First-principles data

As dangling bond (backed by one Al, one Ga and one In) with added S near the interface of Al2O3 on As-terminated In0.5Ga0.5As(001), interface 2: In0.5Ga0.5As(001)/Al2O3, lower In0.5Ga0.5As face, As termination, 0.8 Å into In0.5Ga0.5As by HSE06 hybrid DFT (remark: one site in one model; the defect moves or rebonds away from this site; the site was built around H, so may be tight; a lower structure may be missing; the passivant also bonds to other atoms; a nearby site is lower; a lower state of another sort isn't counted; not checked against measurements) => passivation reaction energy (negative if exothermic) exchanging atoms with orthorhombic S8 (Fermi level at mid-gap of In0.5Ga0.5As) -0.38 eV, passivation reaction energy (negative if exothermic) from H2S, releasing H2 (Fermi level at mid-gap of In0.5Ga0.5As) 0.04 eV
amorphous GaZnO_x (Ga/Zn = 5/1), O atom (neighbours Ga at 1.86 Å (which has 4 O), Ga at 1.86 Å (4 O), Ga at 1.95 Å (5 O)), quenched sample #4, defects: none, rearranged to lower energy, broadening: 1 eV, energy calibration: measured ZnO peak by LAK with a full core hole on r²SCAN geometries (remark: not checked against measurements; a learned potential made the glass) => peak cross-section of the O K-edge absorption (1st of 5 peaks) 1.06 Mb, peak cross-section of the O K-edge absorption (2nd of 5 peaks) 0.91 Mb, peak cross-section of the O K-edge absorption (3rd of 5 peaks) 0.91 Mb, peak cross-section of the O K-edge absorption (4th of 5 peaks) 0.40 Mb, peak cross-section of the O K-edge absorption (5th of 5 peaks) 0.41 Mb
HfF4(100) with one added HfF4 unit, reaction Hf* + 4 F* + 4 Si(CH3)3(OCH3)(g) → Hf(OCH3)4(g) + 4 SiF(CH3)3(g) at the added Hf atom (originally bonded to 6 F), 1.52 nm² cell by RPBE//r²SCAN+rVV10 (remark: r2SCAN+rVV10 missed its lab check on which materials etch) => overall reaction energy per atom removed -0.48 eV
(101) surface of α-cristobalite SiO2 with 4.9 Q³ silanols/nm², band of the symmetric Ru-C stretch of C bonded to O and Ru (one mode per cell) at the reacting site after the step O-H* + RuCpEt(CO)2 → O-Ru(C5H5)(CO)2* + C2H6, cell area 1.6 nm² by DFT (PBEsol) (remark: not checked against measurements; the product may have lower forms; less sure, as it couples to atoms that were held) => infrared intensity (per cell, field normal to the surface) 0.0 km/mol
CaMgSi2O6 glass, reaction Si-O + HF → Si-F + H-O of one molecule with one Si-O bond, single site chosen for a low-energy product: bond length 1.91 Å, Si under attack bound to 5 O, departing O bound to 2 Si and 1 Mg with angles of 93° and 138° to that bond by r²SCAN+rVV10 (remark: a learned potential made the glass) => computed gap of the cell at Γ (before the molecule comes) 4.63 eV
hydroxylated (-111) surface of monoclinic HfO2 (2.3 terminal OH/nm², 2.3 bridging OH/nm², 2.3 H2O/nm²), C atom (bonded to 2 H, N and C; one of 4 alike) of intact adsorbed Hf(NEtMe)4, adsorbed at an areal density of 0.76/nm² by r²SCAN ΔSCF on r²SCAN+rVV10 geometries (remark: not checked against measurements; at best metastable, as a reacted form is lower; a bond of the surface opens) => core-level C 1s binding-energy shift (relative to C bonded to 2 H, N and C in gaseous Hf(NEtMe)4) -0.81 eV, initial-state part of the C 1s shift (relative to C bonded to 2 H, N and C in gaseous Hf(NEtMe)4) 0.31 eV, final-state (screening) part of the C 1s shift (relative to C bonded to 2 H, N and C in gaseous Hf(NEtMe)4) -1.12 eV
GaAs (gallium arsenide), Pd replacing Ga, charge 0, spin 3/2, about Td symmetry, nucleus: Ga with 4 As at 2.45 Å, 6.94 Å from the atom with the most spin, mean of 12 alike by r²SCAN on HSE06 geometries (remark: the ground state is unsure; the isotropic part lacks core polarization; in a test radical the isotropic part was over 25% off the all-electron value) => isotropic ⁶⁹Ga hyperfine coupling a -2.53 MHz, axial ⁶⁹Ga hyperfine coupling b (A∥ = a + 2b) -0.10 MHz
Ge DB backed by three Ge atoms near the Ge(001)/SiO2 interface, 1.1 Å into the Ge from interface 2, total charge 0, reaction: Ge• + H2O → Ge-OH + H by HISS + transition-state theory with a kT/h prefactor (remark: one path at one site in one model; the released atom ends up bonded, not free; a higher saddle may be missing; not checked against measurements) => log10 of the zero-point-corrected forward rate per second (at 125 °C) -8.5, log10 of the zero-point-corrected forward rate per second (at 400 °C) 0.5, log10 of the zero-point-corrected reverse rate per second (at 125 °C) 4.5, log10 of the zero-point-corrected reverse rate per second (at 400 °C) 8.2
TiN(111) with a complete O monolayer at the would-be N positions and 1/3 ML of H bound to O, C atom (in C6H18HfN3; bonded to 3 H and N; one of 6 alike) of the adsorbed product of the step O-H* + Hf(NMe2)4 → O-Hf(NMe2)3* + HNMe2, adsorbed at an areal density of 1.08/nm² by PBEsol ΔSCF on r²SCAN+rVV10 geometries (remark: not checked against measurements; an idealized termination; the product may have lower forms; the hole is probably overscreened in this small cell) => core-level C 1s binding-energy shift (relative to C bonded to 3 H and N in gaseous Hf(NMe2)4, a mean over 8 such atoms, after adding the adsorbate-free surface's work function) -1.14 eV
ordered Sc0.125Al0.875N (space group Cm, #8), Pt replacing Sc, chemically ordered alloy by r2SCAN meta-GGA (remark: the spin is unsure) => unpaired electrons (charge +3) 0.0, unpaired electrons (charge +2) 1, unpaired electrons (charge +1) 2, unpaired electrons (charge 0) 3, unpaired electrons (charge -1) 2, unpaired electrons (charge -2) 1
CoSi2 (cobalt disilicide) (space group Fm-3m, #225), oxygen trapped by the silicon vacancy, O with 1 Si and 2 Co neighbors, incl. Si vacancy formation, μ_O from H2O with H2 as product, μ_Si from pure Si by RPBE on rescaled r²SCAN geometries (remark: not checked against measurements) => solution energy (without zero-point energy) 3.31 eV, solution energy (with zero-point energy from r2SCAN) 3.10 eV
h-boron nitride (space group P6_3/mmc, #194), Si replacing B neighboring O replacing N, at the measured lattice, charge -1, spin 1/2, about C1 symmetry, nucleus: B with 3 N at 1.43 to 1.46 Å, 2.69 Å from the atom with the most spin by r²SCAN on HSE06 geometries (remark: this charge is never the stable one) => quadrupole coupling eQVzz/h of ¹¹B 3.73 MHz, net spin on the atom (in its Voronoi cell) 0.008 electrons
amorphous InZnO_x (In/Zn = 1/1), H atom (neighbours Zn at 1.62 Å (which has 3 O), In at 2.12 Å (5 O), Zn at 2.21 Å (4 O); nearest O at 2.63 and 2.70 Å) at an O vacancy holding two H (charge 0; as two H on metals; the missing O was bonded to 2 In and 2 Zn; nearest metals Zn at 2.0 Å, In at 2.1 Å, Zn at 2.5 Å, In at 2.7 Å and In at 3.4 Å) by r2SCAN meta-GGA (remark: such values missed their lab check, which had only other elements; a learned potential made the glass; the structure isn't a minimum in HSE06) => quadrupole coupling C_Q of ²H 0.055 MHz, field-gradient asymmetry η 0.12
2H-tungsten diselenide (space group P6_3/mmc, #194), H interstitial neighboring Re replacing W, 2H polytype, at the measured lattice, charge 0, C2v symmetry, local vibrational mode: the 3rd highest of 3, a bend or wag of H across its bonds to W and W by r2SCAN meta-GGA => isotope shift of the harmonic wavenumber (D in place of the defect's H) -252.9 cm-1, harmonic H/D wavenumber ratio (D in place of the defect's H) 1.409
ordered Hf0.5Zr0.5O2 (space group Pc, #7), C replacing O, 2Hf+2Zr-coordinated O site (mean 2.19 Å), net spin polarization 1 μB in the -1 charge state and 0 μB in the -2 charge state by DD-r²SCAN (remark: one charge is never the lowest (negative U); the host also self-traps holes; such values missed their lab check) => emission width at 0 K (hole capture at charge -2) 0.50 eV
a single Cr adatom at a close-packed step of Au(100) by transition-state theory on PBEsol with r²SCAN+rVV10's prefactor (remark: the same calculation in r2SCAN+rVV10 missed its lab check on barriers) => rate per path of hopping on the terrace (25 °C) 0.21 s⁻¹, rate per path of hopping on the terrace (100 °C) 98 s⁻¹, rate per path of hopping on the terrace (250 °C) 110000 s⁻¹, rate per path of hopping on the terrace (400 °C) 5.3e+06 s⁻¹
N-vacancy defect near the interface between Si3N4 and GaN(1-100), 3.5 Å from interface 2 in a-Si3N4, coordinated by 3 Si by TASK (remark: one site in one model; a metastable level in HSE06; the defect moves or rebonds away from this site; the same calculation in HSE06 missed its lab check) => transition level above valence band of GaN (0/-1) 2.35 eV
one Cl atom on free-standing monolayer h-BN with a four-atom hole (one B and its three neighbours), at the transition state for passing through by rev-vdW-DF2 on r²SCAN+rVV10 geometries (remark: bonds of the sheet break open) => net spin moment 1 μB
sapphire (alumina), Zr replacing Al neighboring F replacing O, charge -1, spin 1/2, about C1 symmetry, nucleus: F with 1 Al at 1.73 Å and 1 Zr at 2.11 Å, part of the defect, 2.11 Å from the atom with the most spin by r²SCAN on HSE06 geometries (remark: in a test radical the isotropic part was over 25% off the all-electron value) => isotropic ¹⁹F hyperfine coupling a 101 MHz, axial ¹⁹F hyperfine coupling b (A∥ = a + 2b) 56.7 MHz
bare Ta(110), surface Ta atom (bonded to 10 Ta, and to F of the adsorbate; 0.1 Å above the adsorbate-free surface's top heavy atom; one of 2 alike) beside reacted HF (split into F (on Ta) and H (on Ta)), coverage 0.81 per nm² by r²SCAN+rVV10 (remark: other products may be lower) => shortest bond length Ta-Ta 2.80 Å, longest bond length Ta-Ta 3.32 Å, bond length Ta-F (to the adsorbate) 2.25 Å
Rh(CH2CHCHCH2)Cp adsorbed on Rh(211) precovered with 7.9 NH per nm², surface cell area 1.78 nm² by rev-vdW-DF2 (remark: this method missed its lab check on clean surfaces; it binds differently on the clean surface) => change in adsorption energy from the clean surface (positive if weaker) 2.88 eV
bare Cu(111), C atom (bonded to 3 H and Si; one of 2 alike) of intact adsorbed SiMe2(OMe)2, coverage 1.14 per nm² by RPBE ΔSCF on r²SCAN+rVV10 geometries (remark: not checked against measurements; the hole is probably overscreened in this small cell) => core-level C 1s binding-energy shift (relative to C bonded to 3 H and Si in gaseous SiMe2(OMe)2, after adding the adsorbate-free surface's work function) -0.41 eV
CuCl(110), reaction Cu(NH3)2* + Cl* → Cu vacancy + CuCl(NH3)2(g) at a top Cu atom (originally bonded to 3 Cl), 1.60 nm² cell by rev-vdW-DF2//r²SCAN+rVV10 (remark: not checked against measurements; a state is an ion pair, not a neutral adsorbed molecule; the whole slab distorted, so it may not be the real surface) => desorption energy of the etch product 2.30 eV
Si (silicon) (space group Fd-3m, #227), zirconium interstitial at the 90° Shockley partial, Burgers vector 1/6⟨112⟩, line along ⟨110⟩, glide plane (111), core structure: glide set, with the single-period reconstruction, one defect per 15.4 Å of line by HSE06 on r²SCAN geometries (remark: the same calculation in r2SCAN missed its lab check; the clean core has a lower form, which was corrected for) => binding energy to the dislocation (positive if they attract, Fermi level 0.1 eV above the valence band) 1.45 eV, binding energy to the dislocation (positive if they attract, Fermi level 0.98 eV above the valence band) 1.62 eV
InAs (F-43m) with Cl on 3.12% of the As sites (5.6×10²⁰ cm⁻³), periodic array of neutral dopants, at the undoped r2SCAN+rVV10 lattice, site symmetry mm2, no spin-orbit coupling by LAK on r²SCAN geometries (remark: not checked against measurements; the host is distorted throughout the cell) => shift on doping of the lowest level into which the valence band edge splits -0.090 eV, spectral weight of the lowest level into which the valence band edge splits 59 %, shift on doping of the second-lowest level into which the valence band edge splits 0.045 eV, spectral weight of the second-lowest level into which the valence band edge splits 28 %
amorphous In-Ga-Zn oxide (In:Ga:Zn = 2:1:2), O atom (bonded to 2 In and 2 Zn at 1.94 to 2.24 Å), defect-free, quenched sample 7 by r2SCAN meta-GGA (remark: such values missed their lab check; a learned potential made the glass) => quadrupole coupling C_Q of ¹⁷O 2.17 MHz, field-gradient asymmetry η 0.26
an O vacancy with added H near the interface of orthorhombic Hf0.5Zr0.5O2(100) on amorphous SiO2, 1.9 Å into the amorphous SiO2 from interface 1 by r2SCAN meta-GGA (remark: one site in one model; a metastable level in HSE06; the same calculation in HSE06 missed its lab check) => transition level above valence band of orthorhombic Hf0.5Zr0.5O2 (0/-1) 1.81 eV
a Si dangling bond (backed by three O) near the interface of SiO2 on Si(001) (model 4), 3.3 Å into the amorphous SiO2 from interface 1, total charge 0, reaction: Si• + H2O → Si-OH + H by RPBE (remark: one path at one site in one model; the bonds that change differ from those named; only one step of a longer route, starting from an intermediate; not checked against measurements) => energy of the final state relative to the neutral dangling bond alone and H2O in the gas 0.18 eV
unpassivated Si0.5Ge0.5(100), p(2×2) buckled-dimer reconstruction, etch step (*GeI)(*Si)2SiI → (*Si)2SiI2 + *Ge (I moving from its neighbour; once the site has reacted with 1 I2), 1.22 nm² surface cell by RPBE//r²SCAN+rVV10 (remark: not checked against measurements; one random arrangement of the alloy; other bonds change too) => reaction energy (to the product, at the best site found) 2.82 eV
vapor-phase ligand metathesis of VCl4 with SiH(CH3)3 giving VHCl3 and SiCl(CH3)3 by PBE0-D3(BJ)//ωB97X-D3(BJ) (remark: not checked against measurements) => activation enthalpy at 298 K (from separated reactants, doublet path) 65.9 kJ/mol
amorphous indium gallium zinc oxide with an atomic ratio of In:Ga:Zn = 5:1:3, O atom (neighbours Ga at 1.84 Å (which has 4 O), Zn at 1.94 Å (4 O), In at 2.13 Å (5 O); 2.44 Å from the defect) at an O vacancy with one H 2.4 Å away (charge -1; as H on metal; the missing O was bonded to 2 In, 1 Ga and 1 Zn; the metals nearest to the vacant site are In at 1.5 Å, In at 1.8 Å, Zn at 2.6 Å, Ga at 2.9 Å and Zn at 3.7 Å) by r2SCAN meta-GGA (remark: such values missed their lab check; a learned potential made the glass; it may ionize in a larger cell; metals trap two of the electrons, and in HSE06 such forms are almost never as stable as charge +1) => quadrupole coupling C_Q of ¹⁷O 6.35 MHz, field-gradient asymmetry η 0.14
bixbyite In2O3 (space group Ia-3), N on O's site, net spin 2 μB at charge +3 and 1 μB at charge +2 by DD-r²SCAN + one-dimensional multiphonon theory with HSE06 coupling (remark: from an extrapolated curve; such values missed their lab check badly, and real capture can be far faster) => direct multiphonon capture cross-section at 300 K (electron capture at charge +3) 1.2e-14 cm²